Simulation summary

MS-B86bl predicts that TiTaP in No. 59 has a density of states within about 0.2 eV of the Fermi energy of 0.505 states/eV per atom. SOGGA11 gives InAl4N2Sb3 in No. 160 (remark: doubtful) a density of states within about 0.2 eV of the Fermi energy of 0.306 states/eV per atom. LDA gives WNb2S2Se4 in P3m1 a density of states within about 0.2 eV of the Fermi energy of 0.480 states/eV per atom. TM predicts that gamma-TiCu has a density of states within about 0.2 eV of the Fermi energy of 0.617 states/eV per atom and an average electron speed at the Fermi level of 3.799 10⁵ m/s. rVV10 gives VSnS3Se in No. 156 a density of states within about 0.2 eV of the Fermi energy of 0.342 states/eV per atom, a degree of spin polarisation around EF of 90.52 % and a largest local magnetic moment (spin contribution) of 1.155 μB. WC gives Pd4AuIn in C2/m (at 12 GPa) a density of states within about 0.2 eV of the Fermi energy of 0.460 states/eV per atom. GGA-PBEsol predicts that VRu2Zn in No. 123 (pressurized to 8 GPa) has a density of states within about 0.2 eV of the Fermi energy of 0.655 states/eV per atom and an average electron speed at the Fermi level of 3.607 10⁵ m/s. r²SCAN-L predicts that Ta2CrIr in No. 123 (-3.6% (001) biaxial strain, out-of-plane dimension fixed) has a density of states within about 0.2 eV of the Fermi energy of 0.591 states/eV per atom, an average electron speed at the Fermi level of 3.949 10⁵ m/s, a strain-induced change in total energy of 71.46 meV/atom and a mean in-plane normal stress in the tension-positive convention of -21.89 GPa. GGA-PBEsol gives WSiC2 in No. 160 a density of states within about 0.2 eV of the Fermi energy of 0.403 states/eV per atom, an average electron speed at the Fermi level of 3.447 10⁵ m/s, a GH of 114.8 GPa, an aggregate Young's modulus Y (VRH) of 296.0 GPa, a C11 of 429.2 GPa and a C12 of 138.4 GPa. r²SCAN gives HfAu4 in No. 87 (+1% strain along [001], no Poisson relaxation) a density of states within about 0.2 eV of the Fermi energy of 0.266 states/eV per atom. GGA-PBEsol predicts that NbO in Pm-3m (at 7.5 GPa) has a density of states within about 0.2 eV of the Fermi energy of 0.368 states/eV per atom, a Drude ħω_p (rms average over x, y and z) of 5.734 eV and a direction-averaged ρλ of 9.801 10⁻¹⁶ Ω m². r²SCAN+SOC gives Sc2TiN3 in No. 164 (in the Sc2HfN3 lattice) a density of states within about 0.2 eV of the Fermi energy of 0.255 states/eV per atom.